Calculated properties

Crystal, Space group, Case, Method, Remark, Result
gaseous Rh(CO)(NH3)⁺, -, "triplet, cation of: ammine(carbonyl)rhodium", ωB97X-D3(BJ), a ground state's spin is unsure, zero-point vibrational energy 1.285 eV; lowest harmonic vibrational frequency 105 cm⁻¹; maximum harmonic vibrational wavenumber 3568 cm⁻¹
wurtzite ZnO, -, "N–F defect pair (N_O–F_O), charge 0, Cs symmetry, local vibrational mode: the 2nd highest of 4", PBEsol at r²SCAN's lattice, "its lab check passed, but had no case like this", harmonic frequency calculated in the 72-atom host supercell with one k-point 637 cm⁻¹
gas-phase reaction Al(N(CH3)2)I2 → AlHI2 + CH3NCH2, -, -, PBE0-D3(BJ), -, imaginary frequency of the transition state (magnitude) 570 cm⁻¹; C-H separation at the saddle point for the dissociating bond 1.784 angstrom; Al-N separation at the saddle point for the dissociating bond 1.937 angstrom; aluminum-hydrogen distance in the activated complex (bond being formed) 1.687 angstrom
TaSi2, P6_222, "Mn diffusion via vacancies, Ta-site substitutional–vacancy pair, vacancy also on the Ta site", RPBE on r²SCAN geometries, not checked against measurements; an upper bound; a lower path may be missing; activation energies built on it missed their lab check, "diffusion barrier along [001] 5.44 eV; upper bound on the migration barrier for three-dimensional diffusion 5.58 eV; highest saddle-point energy for solute jumps, relative to the most stable solute–vacancy pair 2.90 eV"
ZB GaAs, -, "H–vacancy defect pair (H_i–V_Ga), charge -1, spin 1/2, about Cs symmetry, nucleus: Ga with 4 As at 2.43 to 2.47 Å, 2.43 Å from the atom with the most spin, mean of 2 alike", DFT-HSE06, probably depends on the cell's size; the isotropic part lacks core polarization, isotropic hf interaction constant a of ⁶⁹Ga -37.0 MHz; axial hyperfine coupling constant b of ⁶⁹Ga (with A∥ = a + 2b) 1.59 MHz
4H-SiC, -, "vacancy–Ti defect pair (V_Si–Ti_Si), 4H polytype, charge -3, spin 1/2, on the hexagonal site of Si and the quasi-cubic site of Si, about C1 symmetry, nucleus: C with 4 Si at 1.88 to 1.91 Å, 2.92 Å from the atom with the most spin", PBEsol on HSE06 geometries, -, ¹³C isotropic hyperfine parameter a_iso 14.6 MHz; b(¹³C) (where A∥ = a + 2b) 3.43 MHz; net spin within the atom's Voronoi cell 0.033 electrons
gaseous Be(OH)2, -, name: dihydroxoberyllium, ωB97X-D3(BJ), -, Be–O distance (center to ligand) 1.434 angstrom; ∠O–Be–O 177 degrees
the gas-phase dissociation GeFCl2 → GeCl2 + F, -, -, r²SCAN-D4//ωB97X-D3(BJ), not checked against measurements, BDE(0 K) 3.34 eV
gas-phase protolysis Pt(CH3)3Cp + HCl → Pt(CH3)2CpCl + CH4, -, -, ωB97M-V//ωB97X-D3(BJ), this method missed its lab check on transition metals' reaction enthalpies, "enthalpy change from reactants to products at 298 K -70.3 kJ mol⁻¹; ΔG_rxn (100 °C, 1 bar) -61.8 kJ mol⁻¹; ΔG_rxn (200 °C, 1 bar) -59.6 kJ mol⁻¹; ΔG_rxn (300 °C, 1 bar) -57.4 kJ mol⁻¹; ΔG_rxn (400 °C, 1 bar) -55.0 kJ mol⁻¹"
single Na atom on freestanding 1T-HfS2 monolayer with one S vacancy in the top S layer, -, -, RPBE on r²SCAN+rVV10 geometries, not checked against measurements, "crossing barrier from the upper face to the lower face, with the landed adatom as initial state 3.25 eV; penetration barrier from below, relative to the landing site 3.31 eV"
gas-phase dissociative electron attachment e⁻ + Nb(NtBu)F2 → Nb(NtBu)F⁻ + F, -, -, PBE0-D3(BJ)//ωB97X-D3(BJ), not checked against measurements; a ground state's spin is unsure, 0 K thermochemical limit for the reaction 5.06 eV
pristine CoSi2(111) terminated by a complete Si–Co–Si triple layer, -, "reacted SOCl2 (split into OS (on Co and Si) and 2 × Cl (on Co and Si)), at a coverage of 0.91/nm²", r²SCAN on r²SCAN+rVV10 geometries, other products may be lower, post-adsorption work function φ 5.13 eV
gas-phase ion-pair formation e⁻ + GeHMe2 → GeMe2⁺ + H⁻ + e⁻, -, -, CCSD(T)//ωB97X-D3(BJ), not checked against measurements, 0 K thermochemical limit for the reaction 9.53 eV
Br⁻ production by DEA to gas-phase CHClBr2 with CHClBr as the neutral fragment, -, -, r²SCAN-D4//ωB97X-D3(BJ), not checked against measurements, 0 K thermochemical limit for the reaction -0.95 eV
"one bismuth atom on a free-standing, defect-free hexagonal BN monolayer", -, "initial adsorption site, periodic layer of 72 atoms per supercell", r²SCAN+rVV10, -, highest occupied molecular orbital (HOMO) energy with respect to the vacuum on the atom's side of the sheet -5.32 eV; energy of the lowest unoccupied state referenced to the atom-side vacuum level -2.78 eV
reaction Al(N(CH3)3)* → Al* + N(CH3)3* on Rh(111) precovered with 9.9 AlCl per nm², -, surface cell area 1.01 nm², RPBE//rev-vdW-DF2, "the saddle has no imaginary mode on a rigid slab; the surface itself rearranges; the layer rearranges into a higher form than its reference, and a lower one may exist; it binds differently on the clean surface", "TS energy shift, covered minus clean surface, gas-referenced 1.38 eV"
rutile-type TiO2 with 1 Gd and 1 Ta substituted on the Ti sublattice per 8-formula-unit cell, -, "lowest in energy of the configurations sampled, zero-stress P1 structure, undistorted rutile axes a ≤ b, monodomain at 0 K with strain held fixed", DFT (LDA), "the same calculation in r2SCAN+rVV10 missed its lab check; the field probably drives it into or near another form; the cell is polar, so this may be a frozen ferroelectric's response; undoped rutile TiO2 comes out much too soft", "secant permittivity along b between ±1 MV/cm 125; induced polarisation along the b axis at 1 MV/cm, in the stiffer sense 7.77 μC cm⁻²; charged energy density for a b-axis field of 1 MV/cm with the dielectrically stiffer polarity 3.69 J/cm³; ΔP_b from 0 to 1 MV/cm (E ∥ b, softer sense) 14.18 μC cm⁻²; volumetric capacitive energy density at 1 MV cm⁻¹ along b, for the field sign giving the larger induced polarization 8.66 J/cm³"
bare copper(111), -, "reaction SiH3(NSi2H6) → SiH2(NSi2H6)* + H*, cell footprint 0.88 nm², gas pressure set to 10 Pa", transition-state theory on optB88-vdW//r²SCAN+rVV10, r2SCAN+rVV10 missed its lab check on sticking probabilities; assumes that the H is carried off, "log10 of the net turnover frequency in s⁻¹ at 150 °C, neglecting competing reactions 2.0; log10 of the net turnover frequency in s⁻¹ at 250 °C, neglecting competing reactions 1.2; log10 of the net turnover frequency in s⁻¹ at 350 °C, neglecting competing reactions 0.7; log10 of the net turnover frequency in s⁻¹ at 450 °C, neglecting competing reactions 0.4"
a-InGaZnO4 obtained at a quenching rate of 270 K ps⁻¹, -, "In atom (bonded to 5 O; 2.80 Å from the defect) at an O vacancy (charge +2; the missing O was bonded to 3 In and 1 Ga; nearest metals In at 2.0 Å, In at 2.2 Å, Ga at 2.8 Å, In at 2.8 Å and In at 3.5 Å)", LAK on r²SCAN geometries, "such values missed their lab check, which had only other elements; a learned potential made the glass; the structure isn't a minimum in HSE06; includes a lasting rearrangement of the glass", quadrupole coupling constant C_Q of ¹¹⁵In 320 MHz
gas-phase reaction SiHBr3 → SiBr3 + H, -, -, rev-vdW-DF2//PBE0-D3(BJ), not checked against measurements, molar enthalpy of reaction at 298 K 350.3 kJ mol⁻¹
gas-phase dissociative ionization e⁻ + Ru(CO)2(CNMe) → Ru(CO)2⁺ + CNMe + 2 e⁻, -, CNMe: methyl isocyanide, PBE0-D3(BJ)//ωB97X-D3(BJ), not checked against measurements, 0 K thermochemical limit for the reaction 9.41 eV
non-crystalline In2O3, -, "In atom (neighbours O at 2.09, 2.14, 2.19, 2.19 and 2.64 Å; H at 1.85 Å; nearest metal In at 3.12 Å; 1.85 Å from the defect) at an O vacancy holding one H (charge +1; as H on metal; the missing O was bonded to 3 In; nearest metals In at 1.6 Å, In at 2.2 Å, In at 2.4 Å, In at 3.1 Å and In at 3.8 Å)", HSE06 on r²SCAN geometries, "such values missed their lab check, which had only other elements; a learned potential made the glass; includes a lasting rearrangement of the glass", quadrupole coupling constant C_Q of ¹¹⁵In -221 MHz; quadrupolar asymmetry parameter η_Q 0.61
periclase (MgO), -, "N–B defect pair (N_O–B_Mg), most favourable atomic arrangement for each defect charge", DD-r²SCAN, not checked against measurements, "relaxation volume of the defect with charge 0 2.9 Å^3; lowest (most negative or least positive) strain derivative of the formation energy among defect orientations, (001) biaxial tension, q = 0 -63 meV/%; maximum dE_f/dε over defect orientations for biaxial tensile strain in the (001) plane, charge state 0 -38 meV/%; strain derivative of the defect formation energy for uniaxial stress along [110] (tensile strain positive), charge state 0, minimum over defect orientations -54 meV/%; rate of change of the formation energy with uniaxial-stress tensile strain along [110], q = 0, highest value over orientations 15 meV/%"
LaMgSi2, I4_1/amd, r2SCAN-relaxed structure, r²SCAN + spin-orbit coupling + Boltzmann transport with a constant relaxation time, the same calculation in r2SCAN missed its lab check on Hall coefficients for a constant mean free path; so anisotropic that a polycrystal's value can lie far from the mean, "weak-field ordinary Hall coefficient at 295 K with the magnetic field along the a axis -3.46 ×10⁻¹⁰ m³/C; low-field ordinary Hall coefficient R_H at 295 K for B ∥ c -4.44 ×10⁻¹⁰ m³/C; 295 K ordinary Hall coeff. (low field, avg. over directions, − for electrons, + for holes) -3.79 ×10⁻¹⁰ m³/C"
gas-phase dissociative electron attachment e⁻ + Si(NMe2)3(OH) → Si(NMe2)3 + OH⁻, -, -, B2GP-PLYP-D3(BJ)//ωB97X-D3(BJ), not checked against measurements, 0 K thermochemical limit for the reaction 3.94 eV
an antiparallel bilayer of PtSe2 sliding from AbC AcB to AbC BaC stacking, -, "at +4% biaxial strain, sites lettered from the bottom, anions in capitals", rev-vdW-DF2, not checked against measurements; sensitive to the choice of valence shells, binding energy between the layers 23.81 meV/Å²; barrier to relative in-plane translation of the layers 35.33 meV per unit cell; area-normalized sliding barrier 2.736 meV/Å²; max. interlayer shear stress 615 MPa
B-Nb2O5, C2/c, "Cl interstitial (Cl_i), Δμ_i = 0 for all elements, relative to the elemental phases", DFT-HSE06, a lower state may be missing; an unsure finite-size correction; not checked against measurements, formation energy at the VBM for charge state +5 -5.12 eV
reaction (Cp)* → CHCHCHCHCH* on Si-terminated NiSi2(111), -, -, harmonic transition-state theory on r²SCAN+rVV10//rev-vdW-DF2, the same calculation in rev-vdW-DF2 missed its lab check on barriers, "log10 of the rate constant of the forward reaction in s⁻¹ at 200 °C -4.4; log10 of the rate constant of the forward reaction in s⁻¹ at 300 °C -1.5; log10 of the rate constant of the forward reaction in s⁻¹ at 400 °C 0.5; 300 °C reverse rate constant, log10(k/s⁻¹) 1.6"
amorphous SiO2 with 4.1 OH/nm², -, "reaction O-H* + MoO2Cl2 → O-MoO2Cl* + HCl at a full inhibitor layer of benzotriazole (bound by benzotriazole + OH* → C6H4N3* + H2O; 2.1 per nm²), cell footprint 1.45 nm², gas pressure set to 10 Pa", transition-state theory on optB88-vdW//r²SCAN+rVV10, not checked against measurements; one patch of a glass that a learned potential made; the slab has a lower form; with estimated vibrations, "log10 of the net turnover frequency in s⁻¹ at 250 °C, neglecting competing reactions -1.9; log10 of the net turnover frequency in s⁻¹ at 400 °C, neglecting competing reactions -1.5; log10 of the net turnover frequency in s⁻¹ at 550 °C, neglecting competing reactions -1.3"
rupture of the Si(OH)-Si backbond by OH⁻ in an aqueous medium at a dimer of Si(100) modeled as a Si9 cage with H termination, -, "3 extra explicit H2O, [etchant] = 1 M, associative pathway", ωB97M-V/C-PCM//B3LYP-D4, this method missed its lab check, Δ‡G at 25 °C (greatest increase from the reactants or any preceding local minimum) 53.0 kJ mol⁻¹; log10 of the reaction rate per bond in 1/s from the Eyring equation at 25 °C with 1 M etchant 3.5
amorphous HfO2 with 6.7 OH/nm², -, "1-hexene adsorbed, 1.19 nm² supercell", HSE06-D3(BJ)//r²SCAN+rVV10, not checked against measurements; one patch of a glass that a learned potential made, molecular adsorption energy (negative if bound) -1.03 eV
free-standing rutile (P42/mnm) TiO2(101) slab with 6 cation layers, -, "pristine surfaces, 2D lattice optimized, areas of the initial as-cut cell", r²SCAN on r²SCAN+rVV10 geometries, not checked against measurements; these methods wrongly put other TiO2 phases below rutile, relative energy with respect to the bulk rutile phase (P42/mnm) 322.1 meV per cation